Computed values

crystal, system, functional, remark, segregation energy from a substitutional site in bulk WSi2 (negative if bound) [eV]
S_Si at the (114)[1-10] symmetric tilt grain boundary in C11b WSi2, "Si substitutional site, 1.7 Å off the boundary plane, 1 solute/0.82 nm²", r2SCAN meta-GGA, not checked against measurements, -1.37